DFT results

r2SCAN+SOC gives As2 Ga4 N1 P1 (space group R3m) an electronic DOS in a window of about ±0.2 eV centered on the Fermi energy of 0.058 states/eV per atom.
PET-OMat-S (machine-learned potential) gives Cu1 K1 Mg1 Se2 (space group P2/c) an E_f of -0.9 eV atom⁻¹.
PET-OMAD-S (machine-learned potential) gives PtRh2 (space group Cmcm) an E_f of 0.0 eV atom⁻¹.
GGA-PBEsol gives In2 Mg1 O6 Zn2 (space group R3m) (+1% biaxial strain in the (11-20) plane) a cell volume per atom of 13 Å^3/atom.
GGA-PBEsol predicts that La1 P2 Pd2 Sr1 (space group P-3m1) has a lowest ω_opt(Γ) (< 0 if imaginary) of 86.15 cm⁻¹.
r²SCAN predicts that N2 O1 V6 (space group P-31m) has an electronic DOS in a window of about ±0.2 eV centered on the Fermi energy of 0.720 states/eV per atom.
rMS-RPBEl predicts that SrCaCuGa (space group Amm2) has an electronic DOS in a window of about ±0.2 eV centered on the Fermi energy of 0.802 states/eV per atom and a mean carrier speed at the Fermi energy of 4.205 10⁵ m/s.
TASK predicts that Au2 Cs2 S4 Ti1 (space group C222) has an electron effective mass of 0.74 m_e.
PBEsol+DMFT predicts that B2 Ba1 Rh2 (space group I4/mmm) has a largest local d moment surviving at long times in the paramagnet of 0.000 Bohr magnetons, a max. d-shell μ_inst of 1.217 Bohr magnetons and a quasiparticle mass enhancement of 1.030.
r²SCAN gives InGa4P2As3 (space group R3m) (+1.2% biaxial strain in the (0001) plane) a cell volume per atom of 23 Å^3/atom.
GGA-PBEsol predicts that Mg1 Pt2 Zn1 (space group P4/mmm) (remark: doubtful) has a mean carrier speed at the Fermi energy of 8.231 10⁵ m/s.
HISS gives Mg1 Pb4 S5 (space group R-3m) (at 0.5 GPa) a lowest ω_opt(Γ) (< 0 if imaginary) of 32.17 cm⁻¹.
r²SCAN predicts that Ni2AuIn (space group P4/mmm) (on the lattice of Pd2AuIn) (remark: without LO-TO splitting) has a highest optical phonon frequency at Γ of 142 cm⁻¹.
r²SCAN gives Ag2 Al2 S1 Se3 (space group C2) an electron effective mass of 0.18 m_e.
MACE-MPA-0 (machine-learned potential) gives alpha-Ti (space group P63/mmc) (-0.5% uniaxial strain along [11-20]) (remark: without LO-TO splitting) a highest optical phonon frequency at Γ of 116 cm⁻¹.
PBEsol+DMFT gives Mn2AuC (space group C2/m) a largest local d moment surviving at long times in the paramagnet of 2.458 Bohr magnetons and a max. d-shell μ_inst of 2.924 Bohr magnetons.